Relaxed structures from a DFT study of interstitial B at the coincidence interface of Si-terminated CoSi2(111) with N-terminated WC-type TaN(0001)

They can include metastable forms and reference structures, such as a clean host or a free molecule. Learned potentials proposed many of the starting structures, and made any amorphous part.

A periodic cell (Co35N48Si70Ta36), relaxed in r2SCAN with the first 45 atoms held:
189
Lattice="9.3964 3.255 0 -7.5171 6.51 0 -0.7754 0.2275 25.0582" pbc="T T T"
Ta 1.243 6.477 20.294
Ta -1.62 7.061 20.345
Ta -4.402 7.584 20.32
Ta 0.317 9.251 20.282
Ta 0.34 1.654 20.4
Ta -2.516 2.176 20.389
Ta 5.021 3.206 20.403
Ta 2.19 3.766 20.399
Ta -0.641 4.386 20.411
Ta -3.502 4.877 20.402
Ta -6.312 5.417 20.385
Ta 4.037 5.917 20.4
N -1.221 1.073 21.616
N 5.325 4.849 21.649
N 1.466 8.096 21.562
N -2.223 3.815 21.657
N -5.101 4.271 21.656
N -0.349 6.086 21.668
N -5.903 7.038 21.727
N -1.121 8.677 21.718
N 3.455 2.626 21.77
N 0.604 3.313 21.799
N 2.375 5.402 21.755
N -3.159 6.54 21.75
Si 0.085 7.573 22.545
Si -4.241 7.507 22.83
Si 1.646 4.193 22.98
Si -0.588 0.895 23.198
Si -2.207 4.074 23.346
Si 5.314 4.475 23.313
Si 3.679 7.435 23.266
Co -2.213 6.383 23.612
Co -6.064 6.495 23.664
Co 6.92 2.899 23.793
Co 3.489 3.047 23.754
Co 1.75 6.306 23.801
Co -0.223 3.015 23.899
Co -4.011 3.235 24.411
Si -0.274 5.268 24.539
Si -4.089 5.486 24.519
Si 1.522 8.485 24.531
Si -2.158 1.924 24.7
Si 1.625 2.029 24.684
Si 3.479 5.184 24.723
Si -2.314 8.387 24.719
Si -1.374 6.02 0.978
Si 2.351 6.047 1.027
Si -5.204 6.067 0.988
Si 0.419 9.252 1.04
Si 0.481 2.776 1.103
Si 4.213 2.788 1.087
Si 6.082 5.928 1.452
Co -3.284 4.909 1.687
Co 0.473 4.955 1.771
Co 2.331 8.222 1.754
Co -1.392 1.633 1.886
Co 2.361 1.675 1.855
Co 4.172 4.919 1.917
Co -1.45 8.156 1.858
Si 0.497 0.592 2.633
Si -1.376 3.859 2.606
Si -3.309 7.063 2.601
Si 0.468 7.114 2.567
Si 4.183 7.146 2.602
Si 2.306 3.839 2.652
Si 6.088 3.785 2.667
Si 2.345 1.688 4.145
Si -3.282 4.915 4.062
Si 0.483 4.933 4.095
Si -1.421 8.183 4.149
Si 2.362 8.214 4.09
Si -1.408 1.649 4.17
Si 4.199 4.934 4.187
Co 0.507 7.111 4.843
Co 0.485 0.602 4.942
Co -1.388 3.82 4.886
Co 6.074 3.851 4.934
Co -3.315 7.08 4.88
Co 4.232 7.128 4.879
Co 2.33 3.848 4.96
Si -1.39 6.016 5.512
Si 0.453 9.283 5.63
Si -3.29 2.764 5.658
Si 0.487 2.76 5.724
Si 4.218 2.752 5.691
Si -5.176 6.012 5.706
Si 2.359 6.03 5.678
Si -1.351 3.777 7.144
Si -3.287 7.135 7.124
Si 0.495 7.149 7.104
Si 4.224 7.073 7.13
Si 0.475 0.627 7.2
Si 2.385 3.857 7.22
Si 6.064 3.861 7.202
Co -1.346 6.055 7.759
Co 0.421 9.322 7.926
Co 4.231 2.719 8.048
Co -3.302 2.788 8.017
Co 2.401 6.051 8.041
Co -5.173 5.966 8.127
Co 0.53 2.741 8.171
Si -3.182 4.986 8.268
Si 0.469 4.968 8.489
Si 2.207 8.264 8.486
Si 2.433 1.64 8.706
Si -1.405 1.693 8.734
Si -1.388 8.162 8.737
Si 4.232 4.864 8.802
Si -1.52 5.851 9.976
Si 6.104 5.719 10.249
Co 3.222 7.385 10.169
Si 0.353 9.38 10.163
Si 2.143 5.448 10.266
Si 4.295 2.635 10.406
Co -3.496 4.794 10.394
Si -5.294 6.198 10.428
Si 0.771 2.062 10.453
Co 0.216 4.235 10.591
Co -1.355 1.662 11.037
Co 4.175 4.889 11.139
Co -1.255 7.963 11.06
Si 1.566 7.873 11.523
Si -1.84 3.827 11.629
Si -3.141 6.717 11.609
Si 0.025 6.105 11.736
Co 2.479 1.425 11.796
Si 4.535 7.048 11.786
Si 1.96 3.795 12.228
Si 6.493 3.797 12.264
N -1.379 1.103 13.131
N 5.3 4.789 13.132
N -1.277 8.745 13.086
N 3.228 2.724 13.239
N 1.558 8.137 13.228
N -2.186 3.826 13.306
N -5.009 4.307 13.347
N 2.418 5.266 13.282
N -3.095 6.466 13.303
N -5.966 7.098 13.272
N 0.655 3.301 13.37
N -0.349 5.938 13.364
Ta 0.243 1.607 14.477
Ta 4.932 3.218 14.52
Ta -6.279 5.437 14.522
Ta -4.417 7.577 14.53
Ta 0.297 9.215 14.506
Ta -2.558 2.179 14.551
Ta -0.637 4.328 14.614
Ta -3.464 4.878 14.595
Ta 4.043 5.903 14.551
Ta 1.264 6.503 14.551
Ta -1.572 7.088 14.553
Ta 2.157 3.775 14.727
N -1.286 1.087 16.009
N -2.22 3.787 16.05
N -5.039 4.319 16.031
N 5.288 4.86 16.029
N -0.33 5.971 16.036
N -3.149 6.504 16.029
N -5.983 7.057 16.011
N 1.55 8.137 15.997
N -1.282 8.69 16.009
N 3.425 2.684 16.07
N 0.587 3.241 16.094
N 2.497 5.425 16.07
Ta -6.286 5.418 17.447
Ta 1.234 6.51 17.447
Ta -1.59 7.05 17.448
Ta 0.292 9.225 17.422
Ta 0.285 1.622 17.465
Ta -2.532 2.166 17.47
Ta 4.993 3.247 17.465
Ta 2.171 3.786 17.515
Ta -0.658 4.336 17.494
Ta -3.474 4.871 17.479
Ta 4.055 5.958 17.479
Ta -4.411 7.579 17.458
N 1.549 8.135 18.845
N -1.261 1.102 18.882
N 3.441 2.702 18.909
N 0.602 3.26 18.93
N -2.22 3.805 18.928
N -5.05 4.328 18.915
N 5.309 4.863 18.919
N 2.491 5.406 18.9
N -0.343 5.974 18.879
N -3.158 6.495 18.888
N -5.983 7.042 18.896
N -1.269 8.676 18.869

A slab (BCo35N48Si70Ta36), relaxed in r2SCAN with the first 45 atoms held:
190
Lattice="9.3964 3.255 0 -7.5171 6.51 0 0 0 36.38" pbc="T T F"
Ta 7.834 2.741 13.385
Ta 1.243 6.477 13.397
Ta -1.62 7.061 13.447
Ta -4.402 7.584 13.423
Ta 0.34 1.654 13.502
Ta 5.021 3.206 13.506
Ta 2.19 3.766 13.502
Ta -0.641 4.386 13.514
Ta -3.502 4.877 13.504
Ta 6.88 5.431 13.491
Ta 4.037 5.917 13.502
Ta 3.084 8.672 13.487
N -1.221 1.073 14.719
N 1.466 8.096 14.665
N -2.223 3.815 14.759
N 5.325 4.849 14.752
N -0.349 6.086 14.77
N -5.903 7.038 14.83
N 4.295 7.526 14.759
N -1.121 8.677 14.821
N 3.455 2.626 14.873
N 0.604 3.313 14.901
N 2.375 5.402 14.858
N -3.159 6.54 14.853
Si 0.085 7.573 15.648
Si -4.241 7.507 15.932
Si 1.646 4.193 16.083
Si -0.588 0.895 16.301
Si -2.207 4.074 16.448
Si 5.314 4.475 16.415
Si 3.679 7.435 16.369
Co -2.213 6.383 16.715
Co -6.064 6.495 16.767
Co 6.92 2.899 16.895
Co 3.489 3.047 16.857
Co 1.75 6.306 16.904
Co -0.223 3.015 17.001
Co 5.385 6.49 17.513
Si -0.274 5.268 17.642
Si -4.089 5.486 17.621
Si 1.522 8.485 17.634
Si -2.158 1.924 17.802
Si 5.203 1.877 17.822
Si 1.625 2.029 17.787
Si 3.479 5.184 17.825
N 1.542 0.548 6.513
N 6.242 2.172 6.504
N 3.427 2.716 6.516
N 0.609 3.262 6.521
N -2.211 3.803 6.524
N 8.124 4.349 6.513
N 5.307 4.886 6.523
N 2.492 5.427 6.514
N -0.333 5.969 6.507
N -3.156 6.51 6.512
N 4.364 7.598 6.519
N 1.545 8.142 6.5
Ta 3.112 1.078 7.578
Ta 0.295 1.626 7.587
Ta 7.812 2.709 7.564
Ta 4.995 3.249 7.584
Ta 2.178 3.793 7.588
Ta -0.644 4.336 7.591
Ta -3.465 4.875 7.592
Ta 6.874 5.423 7.594
Ta 4.058 5.961 7.593
Ta 1.237 6.503 7.567
Ta -1.587 7.045 7.571
Ta 3.113 8.674 7.578
N 1.546 0.539 9.144
N 6.243 2.166 9.133
N 3.429 2.708 9.148
N 8.127 4.347 9.144
N 2.493 5.413 9.145
N -0.334 5.957 9.137
N -3.154 6.499 9.143
N 1.551 8.132 9.128
N 0.609 3.253 9.154
N -2.212 3.794 9.157
N 5.308 4.878 9.156
N 4.368 7.585 9.152
Ta 7.815 2.714 10.536
Ta 1.236 6.502 10.54
Ta -1.587 7.046 10.549
Ta 3.113 1.078 10.553
Ta 0.297 1.63 10.57
Ta 4.996 3.251 10.568
Ta 2.177 3.79 10.571
Ta -0.647 4.336 10.576
Ta -3.468 4.873 10.576
Ta 6.873 5.427 10.578
Ta 4.056 5.958 10.577
Ta 3.114 8.673 10.558
N 1.54 0.534 12.001
N -1.255 1.105 11.991
N 6.249 2.165 11.976
N 3.439 2.707 12.006
N 0.612 3.267 12.024
N -2.214 3.808 12.03
N 5.311 4.867 12.024
N 2.49 5.401 11.996
N -0.342 5.971 11.979
N -3.158 6.495 11.992
N 4.35 7.582 12.02
N 1.55 8.13 11.952
Si -2.168 6.252 19.147
Si 3.429 3.015 19.249
Si 7.145 2.97 19.215
Si -5.998 6.292 19.15
Si 1.554 6.269 19.194
Si -0.301 3.006 19.266
Si 5.273 6.146 19.61
Co -4.086 5.132 19.838
Co 1.542 8.436 19.94
Co 1.577 1.895 20.04
Co 5.274 1.87 20.042
Co -0.329 5.186 19.966
Co 3.373 5.138 20.105
Co 7.211 5.136 20.062
Si -0.301 0.816 20.79
Si 5.301 4.007 20.848
Si -2.178 4.094 20.795
Si 1.503 4.063 20.809
Si -4.098 7.293 20.802
Si -0.328 7.341 20.778
Si 3.384 7.357 20.796
Si -4.095 5.153 22.148
Si 1.559 1.899 22.339
Si 5.292 1.87 22.345
Si -0.343 5.165 22.305
Si 1.562 8.431 22.293
Si 3.406 5.166 22.38
Si 7.163 5.168 22.363
Co -0.361 0.843 23.083
Co 5.284 4.03 23.117
Co -2.277 4.122 23.11
Co 1.526 4.074 23.101
Co -4.099 7.24 23.125
Co -0.288 7.345 23.074
Co 3.484 7.377 23.114
Si 5.301 6.148 23.85
Si -6.064 6.294 23.848
Si -2.119 6.294 23.84
Si -0.358 3.001 23.855
Si 3.407 2.96 23.859
Si 7.185 2.985 23.868
Si 1.561 6.254 23.855
Co -4.09 5.155 24.608
Si -0.313 0.799 25.412
Si -2.124 4.021 25.412
Si 1.54 4.077 25.408
Si 5.309 4.107 25.43
Si -0.36 7.328 25.407
Si 3.327 7.283 25.412
Si -4.091 7.438 25.419
Co -2.292 6.2 26.147
Co -0.309 2.957 26.171
Co 3.431 3.032 26.175
Co 7.185 2.992 26.168
Co -5.888 6.199 26.153
Co 1.501 6.239 26.171
Co 5.301 6.344 26.155
Si 1.56 1.902 26.947
Si 5.308 1.91 26.937
Si -0.349 5.146 26.94
Si 3.416 5.181 26.944
Si 7.179 5.157 26.942
Si 1.542 8.422 26.941
Si -4.09 5.163 27.084
Si -0.318 2.981 28.472
Si 3.425 3.014 28.473
Si 7.183 2.993 28.482
Si -5.948 6.243 28.458
Si -2.228 6.232 28.454
Si 1.526 6.239 28.471
Si 5.295 6.274 28.46
Co 5.295 1.84 29.223
Co 1.563 1.857 29.229
Co -0.388 5.173 29.223
Co 3.458 5.207 29.228
Co 7.127 5.206 29.227
Co 1.609 8.446 29.226
B -4.091 5.164 29.308
Si -0.388 0.855 29.871
Si 5.303 4.018 29.868
Si -2.249 4.096 29.899
Si 1.544 4.079 29.871
Si -4.089 7.297 29.898
Si -0.282 7.365 29.867
Si 3.454 7.356 29.9

A slab (Co35N48Si70Ta36), relaxed in r2SCAN with the first 45 atoms held:
189
Lattice="9.3964 3.255 0 -7.5171 6.51 0 0 0 36.38" pbc="T T F"
Ta 7.834 2.741 13.385
Ta 1.243 6.477 13.397
Ta -1.62 7.061 13.447
Ta -4.402 7.584 13.423
Ta 0.34 1.654 13.502
Ta 5.021 3.206 13.506
Ta 2.19 3.766 13.502
Ta -0.641 4.386 13.514
Ta -3.502 4.877 13.504
Ta 6.88 5.431 13.491
Ta 4.037 5.917 13.502
Ta 3.084 8.672 13.487
N -1.221 1.073 14.719
N 1.466 8.096 14.665
N -2.223 3.815 14.759
N 5.325 4.849 14.752
N -0.349 6.086 14.77
N -5.903 7.038 14.83
N 4.295 7.526 14.759
N -1.121 8.677 14.821
N 3.455 2.626 14.873
N 0.604 3.313 14.901
N 2.375 5.402 14.858
N -3.159 6.54 14.853
Si 0.085 7.573 15.648
Si -4.241 7.507 15.932
Si 1.646 4.193 16.083
Si -0.588 0.895 16.301
Si -2.207 4.074 16.448
Si 5.314 4.475 16.415
Si 3.679 7.435 16.369
Co -2.213 6.383 16.715
Co -6.064 6.495 16.767
Co 6.92 2.899 16.895
Co 3.489 3.047 16.857
Co 1.75 6.306 16.904
Co -0.223 3.015 17.001
Co 5.385 6.49 17.513
Si -0.274 5.268 17.642
Si -4.089 5.486 17.621
Si 1.522 8.485 17.634
Si -2.158 1.924 17.802
Si 5.203 1.877 17.822
Si 1.625 2.029 17.787
Si 3.479 5.184 17.825
N 1.542 0.548 6.513
N 6.242 2.172 6.504
N 3.427 2.716 6.516
N 0.609 3.262 6.521
N -2.211 3.803 6.524
N 8.124 4.349 6.513
N 5.307 4.886 6.523
N 2.492 5.427 6.514
N -0.333 5.969 6.508
N -3.156 6.51 6.512
N 4.364 7.598 6.52
N 1.545 8.142 6.5
Ta 3.112 1.078 7.578
Ta 0.295 1.626 7.587
Ta 7.812 2.709 7.565
Ta 4.995 3.249 7.584
Ta 2.178 3.792 7.588
Ta -0.644 4.336 7.591
Ta -3.465 4.875 7.593
Ta 6.874 5.423 7.594
Ta 4.058 5.961 7.593
Ta 1.237 6.503 7.567
Ta -1.587 7.045 7.571
Ta 3.113 8.674 7.578
N 1.546 0.539 9.144
N 6.243 2.166 9.133
N 3.429 2.708 9.148
N 8.127 4.347 9.145
N 2.493 5.413 9.145
N -0.334 5.957 9.137
N -3.154 6.499 9.143
N 1.551 8.132 9.128
N 0.609 3.253 9.155
N -2.212 3.794 9.158
N 5.308 4.878 9.156
N 4.368 7.585 9.152
Ta 7.815 2.714 10.536
Ta 1.236 6.502 10.54
Ta -1.587 7.046 10.549
Ta 3.113 1.078 10.553
Ta 0.297 1.63 10.57
Ta 4.996 3.251 10.568
Ta 2.177 3.79 10.571
Ta -0.647 4.336 10.576
Ta -3.468 4.873 10.576
Ta 6.873 5.427 10.578
Ta 4.056 5.958 10.577
Ta 3.114 8.673 10.558
N 1.54 0.534 12.001
N -1.255 1.105 11.991
N 6.249 2.165 11.976
N 3.439 2.707 12.006
N 0.612 3.267 12.024
N -2.214 3.808 12.03
N 5.311 4.867 12.024
N 2.49 5.401 11.996
N -0.342 5.971 11.979
N -3.158 6.495 11.992
N 4.35 7.582 12.02
N 1.551 8.13 11.952
Si -2.169 6.246 19.144
Si -5.998 6.283 19.148
Si 3.428 3.008 19.248
Si 7.144 2.962 19.215
Si 1.553 6.26 19.194
Si -0.301 2.996 19.267
Si 5.273 6.133 19.609
Co -4.086 5.119 19.835
Co 1.542 8.427 19.94
Co 1.578 1.885 20.04
Co 5.272 1.861 20.041
Co -0.331 5.175 19.966
Co 3.372 5.128 20.105
Co 7.211 5.125 20.063
Si -0.3 0.806 20.788
Si 5.3 3.996 20.846
Si -2.179 4.082 20.793
Si 1.502 4.052 20.803
Si -4.097 7.279 20.8
Si -0.329 7.331 20.774
Si 3.385 7.346 20.794
Si -4.096 5.136 22.147
Si 1.56 1.88 22.338
Si 5.293 1.852 22.343
Si -0.343 5.147 22.303
Si 1.56 8.414 22.291
Si 3.405 5.149 22.379
Si 7.162 5.15 22.361
Co -0.361 0.826 23.083
Co 5.282 4.011 23.118
Co -2.285 4.104 23.111
Co 1.526 4.054 23.095
Co -4.098 7.213 23.126
Co -0.288 7.325 23.072
Co 3.488 7.363 23.114
Si -0.359 2.984 23.849
Si 5.298 6.132 23.834
Si 1.56 6.235 23.849
Si -6.062 6.274 23.834
Si -2.121 6.273 23.825
Si 3.404 2.939 23.852
Si 7.184 2.967 23.857
Co -4.092 5.13 24.656
Si -0.316 0.774 25.407
Si -2.126 3.991 25.411
Si 1.539 4.051 25.397
Si 5.307 4.079 25.425
Si -0.36 7.301 25.4
Si 3.324 7.262 25.412
Si -4.086 7.412 25.419
Co -5.888 6.179 26.14
Co -2.287 6.17 26.129
Co 5.296 6.315 26.14
Co -0.306 2.93 26.165
Co 3.429 3.008 26.169
Co 7.183 2.964 26.157
Co 1.499 6.211 26.164
Si 1.558 1.873 26.938
Si 5.314 1.872 26.924
Si -0.348 5.121 26.931
Si 7.169 5.128 26.928
Si 3.417 5.154 26.934
Si 1.547 8.404 26.928
Si -4.09 5.136 27.154
Si -0.322 2.949 28.455
Si 3.425 2.985 28.456
Si 7.181 2.963 28.46
Si -5.946 6.218 28.459
Si -2.23 6.197 28.451
Si 1.523 6.213 28.454
Si 5.289 6.247 28.461
Co 1.544 1.844 29.227
Co -0.37 5.149 29.222
Co 7.115 5.149 29.212
Co 3.451 5.154 29.224
Co -2.198 8.321 29.21
Co 1.592 8.437 29.215
Si -0.399 0.84 29.872
Si -2.099 3.972 29.888
Si 1.541 4.05 29.865
Si 5.293 3.972 29.868
Si 3.296 7.239 29.893
Si -0.266 7.335 29.866
Si -4.087 7.446 29.891

A slab (Co35N48Si70Ta36), relaxed in r2SCAN with the first 45 atoms held:
189
Lattice="9.3964 3.255 0 -7.5171 6.51 0 0 0 36.38" pbc="T T F"
Ta 7.834 2.741 13.385
Ta 1.243 6.477 13.397
Ta -1.62 7.061 13.447
Ta -4.402 7.584 13.423
Ta 0.34 1.654 13.502
Ta 5.021 3.206 13.506
Ta 2.19 3.766 13.502
Ta -0.641 4.386 13.514
Ta -3.502 4.877 13.504
Ta 6.88 5.431 13.491
Ta 4.037 5.917 13.502
Ta 3.084 8.672 13.487
N -1.221 1.073 14.719
N 1.466 8.096 14.665
N -2.223 3.815 14.759
N 5.325 4.849 14.752
N -0.349 6.086 14.77
N -5.903 7.038 14.83
N 4.295 7.526 14.759
N -1.121 8.677 14.821
N 3.455 2.626 14.873
N 0.604 3.313 14.901
N 2.375 5.402 14.858
N -3.159 6.54 14.853
Si 0.085 7.573 15.648
Si -4.241 7.507 15.932
Si 1.646 4.193 16.083
Si -0.588 0.895 16.301
Si -2.207 4.074 16.448
Si 5.314 4.475 16.415
Si 3.679 7.435 16.369
Co -2.213 6.383 16.715
Co -6.064 6.495 16.767
Co 6.92 2.899 16.895
Co 3.489 3.047 16.857
Co 1.75 6.306 16.904
Co -0.223 3.015 17.001
Co 5.385 6.49 17.513
Si -0.274 5.268 17.642
Si -4.089 5.486 17.621
Si 1.522 8.485 17.634
Si -2.158 1.924 17.802
Si 5.203 1.877 17.822
Si 1.625 2.029 17.787
Si 3.479 5.184 17.825
N 1.542 0.548 6.513
N 6.242 2.172 6.504
N 3.427 2.716 6.516
N 0.609 3.262 6.521
N -2.211 3.803 6.524
N 8.124 4.349 6.513
N 5.307 4.887 6.523
N 2.492 5.427 6.514
N -0.333 5.969 6.507
N -3.156 6.51 6.512
N 4.364 7.598 6.52
N 1.545 8.142 6.5
Ta 3.112 1.078 7.578
Ta 0.295 1.626 7.587
Ta 7.812 2.709 7.565
Ta 4.995 3.249 7.584
Ta 2.177 3.792 7.588
Ta -0.644 4.336 7.591
Ta -3.465 4.875 7.592
Ta 6.874 5.423 7.594
Ta 4.058 5.961 7.593
Ta 1.237 6.503 7.567
Ta -1.587 7.045 7.571
Ta 3.113 8.674 7.578
N 1.546 0.539 9.144
N 6.243 2.166 9.133
N 3.429 2.708 9.148
N 8.127 4.347 9.145
N 2.493 5.413 9.145
N -0.334 5.957 9.137
N -3.154 6.499 9.143
N 1.551 8.132 9.128
N 0.609 3.253 9.155
N -2.212 3.794 9.157
N 5.308 4.878 9.156
N 4.368 7.585 9.152
Ta 7.815 2.714 10.536
Ta 1.236 6.502 10.54
Ta -1.587 7.046 10.549
Ta 3.113 1.078 10.553
Ta 0.297 1.63 10.57
Ta 4.996 3.251 10.568
Ta 2.177 3.79 10.571
Ta -0.647 4.336 10.576
Ta -3.468 4.873 10.576
Ta 6.873 5.427 10.578
Ta 4.056 5.958 10.577
Ta 3.114 8.674 10.558
N 1.54 0.534 12.001
N -1.255 1.105 11.991
N 6.249 2.165 11.976
N 3.439 2.707 12.006
N 0.612 3.267 12.024
N -2.214 3.808 12.03
N 5.311 4.867 12.024
N 2.49 5.401 11.996
N -0.342 5.971 11.979
N -3.158 6.495 11.992
N 4.35 7.582 12.02
N 1.55 8.13 11.952
Si 7.142 2.968 19.21
Si -2.17 6.25 19.154
Si -6 6.29 19.152
Si 1.559 6.272 19.194
Si -0.308 3.005 19.267
Si 3.424 3.013 19.251
Si 5.274 6.144 19.614
Co -4.088 5.128 19.858
Co 1.535 8.443 19.93
Co 1.569 1.896 20.033
Co 5.271 1.872 20.038
Co -0.323 5.185 19.952
Co 3.372 5.136 20.099
Co 7.208 5.122 20.057
Si -0.302 0.814 20.805
Si -2.179 4.089 20.777
Si 1.502 4.06 20.824
Si -4.105 7.281 20.784
Si -0.33 7.338 20.766
Si 3.382 7.362 20.787
Si 5.296 4.009 20.854
Si 1.539 1.898 22.341
Si 5.293 1.885 22.344
Si -4.094 5.146 22.255
Si -0.336 5.16 22.296
Si 1.54 8.422 22.285
Si 3.405 5.146 22.383
Si 7.174 5.137 22.361
Co -0.34 0.812 23.102
Co -2.22 4.066 23.054
Co 1.522 4.064 23.121
Co 5.286 4.055 23.128
Co -4.108 7.295 23.066
Co -0.326 7.329 23.052
Co 3.423 7.344 23.074
Si -2.212 6.232 23.811
Si 1.542 6.247 23.843
Si -0.354 2.982 23.879
Si 3.405 2.956 23.876
Si 7.18 2.974 23.855
Si -5.985 6.24 23.87
Si 5.297 6.244 23.857
Si -0.344 0.827 25.414
Si -2.224 4.055 25.359
Si 1.546 4.051 25.416
Si 5.293 4.068 25.415
Si -4.115 7.315 25.37
Si -0.334 7.324 25.351
Si 3.418 7.322 25.385
Co -2.223 6.23 26.082
Co 1.536 6.234 26.142
Co -0.349 3 26.199
Co 3.425 2.957 26.194
Co 7.171 2.974 26.155
Co -5.988 6.236 26.182
Co 5.296 6.237 26.169
Si 5.311 1.885 26.942
Si -4.117 5.145 26.936
Si 3.413 5.143 26.933
Si -0.335 5.168 26.941
Si 1.531 8.399 26.93
Si 1.528 1.894 26.963
Si 7.176 5.144 26.955
Si -2.241 6.22 28.259
Si 7.177 2.992 28.442
Si 1.561 6.217 28.435
Si 3.474 2.934 28.492
Si -0.343 3.056 28.495
Si -6.014 6.216 28.48
Si 5.297 6.251 28.463
Co 3.442 5.117 29.216
Co 1.5 8.371 29.205
Co 1.52 1.922 29.257
Co -4.064 5.19 29.266
Co 7.185 5.155 29.258
Co -0.392 5.287 29.283
Co -2.134 8.284 29.283
Si -0.333 0.811 29.846
Si 1.531 4.091 29.846
Si 3.435 7.307 29.836
Si -2.235 3.989 29.926
Si 5.308 4.035 29.852
Si -4.2 7.361 29.926
Si -2.158 6.284 30.639
